Crystal & Symmetry & System & Method & Result \\
\hline
K3TlS2 & Pn-3m, #224 & - & HSE06 & calculated lowest direct bandgap 1.41 eV \\
Li2ZrV2O5 & C2/m & - & r2SCAN & calculated lowest direct bandgap 1.38 eV \\
NaGa2H7 & P21/c & - & HSE06 & calculated lowest direct bandgap 6.01 eV \\
MgO2H2(O2) & P21/c, #14 & spin polarization neglected & r2SCAN & calculated lowest direct bandgap 3.84 eV \\
ordered PtSe0.25S0.75 & P-4m2, #115 & - & HSE06 & calculated lowest direct bandgap 1.58 eV \\
CsK2AuO2 & Pnnm, #58 & - & HSE06 & calculated lowest direct bandgap 2.97 eV \\
ordered MgSe0.5S0.5 & R-3m, #166 & - & HSEsol & calculated lowest direct bandgap 3.73 eV; density ρ 3.57 g cm⁻³; E_hull (compound itself excluded from the hull) 12 meV/atom \\
Ba4CdS5 & I4/m, #87 & - & HSE06 & calculated lowest direct bandgap 3.01 eV \\